Simulation summary

compound; case; method; remark; result
Si(111) with every top Si atom bearing a single F; etch step ClF(g) → Cl (on the site's own Si) + F (on the site's own Si), with the surface's Si-Si (the named bond) and Si-F parted (the first reaction of ClF near the Si-Si back bond of (*Si)3SiF), 1.15 nm² cell; RPBE//r2SCAN+rVV10; "r2SCAN+rVV10 missed its lab check on barriers; another bond may react more easily"; "ΔE‡ relative to the adsorbed state 0.54 eV; transition-state energy relative to the separated reactants 0.82 eV; reverse barrier 3.53 eV; overall energy barrier (largest energy rise from any state to any later state) 0.82 eV"
α-cristobalite SiO2(101) with 4.9 single silanols per nm²; etch step (*O)3Si(OH) + HF(g) → (*O)3SiF + H2O(g) (HF replacing OH), 1.63 nm² cell; r2SCAN+rVV10; this method missed its lab check on barriers; "ΔE‡ relative to the adsorbed state 1.22 eV; transition-state energy relative to the separated reactants 0.52 eV; reverse reaction barrier with the products still adsorbed 1.15 eV"
Si0.5Ge0.5(100)-(2×1), with one H on each dimer atom; etch step (*GeH)(*Si)2SiH + H2O(g) → (*GeH)(*Si)SiH(OH) + *SiH (H2O breaking the Si-Si back bond), at the Si that starts bonded to H at 1.49, Si at 2.35, Si at 2.36 and Ge at 2.46 Å, whose 2.36 Å bond breaks, 1.22 nm² cell; HSE06-D3(BJ)//r2SCAN+rVV10 with a ωB97M-V cluster correction; "r2SCAN+rVV10 missed its lab check on barriers; one random arrangement of the alloy"; "intrinsic activation barrier (referenced to the adsorbed reactants) 1.63 eV; transition-state energy relative to the separated reactants 1.39 eV; reverse barrier 1.61 eV; overall activation energy (maximum energy increase from any state to any subsequent state) 1.63 eV"
amorphous HfO₂ film surface with an areal OH density of 6.7/nm²; "reaction C3H7Cl2Si* + H* → C3H8 + Cl2Si* at a full inhibitor layer of trichloro(propyl)silane (bound by Si(nPr)Cl3 + H* → SiC3H7Cl2* + HCl; 2.5 per nm²), 1.19 nm² cell"; rev-vdW-DF2//r2SCAN+rVV10; "r2SCAN+rVV10 missed its lab check on layers' densities and losses; a lower path may exist; one patch of a glass that a learned potential made"; barrier height 2.31 eV
amorphous Si3N4 with 4.3 NH2 and 4.3 NH per nm²; "reaction [C2H3O2]* + Hf(OtBu)4 → OtBu* + [C2H3O2]Hf(OtBu)3 (Hf(OtBu)4 = tetrakis(tert-butoxo)hafnium) at a full inhibitor layer of acetic acid (bound by AcOH + NH2* → C2H3O2* + NH3; 4.3 per nm²), less one molecule per cell,, 1.16 nm² cell"; r2SCAN+rVV10; "not checked against measurements; an unconfirmed saddle; crowded by its periodic images; its edge-sharing tetrahedra may be unusually reactive; one patch of a glass that a learned potential made; the slab has a lower form"; ΔE‡ (from the adsorbed state) 3.22 eV
(101̄0) surface of fluorinated wurtzite-type ZnO, 11.9 F atoms/nm²; ligand transfer F* + HCOOH → HCOO* + HF, which hands HCOO to a top Zn atom (originally bonded to 4 F and 1 O), 1.34 nm² cell; ωB97M-V//r2SCAN+rVV10; "r2SCAN+rVV10 missed its lab check on barriers; a lower path may exist; the surface is metastable, as it has a lower form"; "ΔE‡ relative to the adsorbed state 0.61 eV; transition-state energy relative to the separated reactants -0.51 eV; reverse reaction barrier with the products still adsorbed 0.10 eV; overall activation energy with desorption included, taken as the largest climb from any state to a later one 0.97 eV"
TiN(100) (clean surface); "reaction [C4H9O3P]H* + MoF6 → [C4H9O3P]MoF5* + HF at a full inhibitor layer of butylphosphonic acid (bound by BuPO3H2 → PC4H10O3* + ½ H2; 5.6 per nm²), 1.78 nm² cell"; optB88-vdW//r2SCAN+rVV10; "not checked against measurements; from a constrained structure, not a true saddle; its electronic state is in doubt; the adsorbed precursor is ionized, so this holds only at about one per cell"; ΔE‡ (from the adsorbed state) 4.44 eV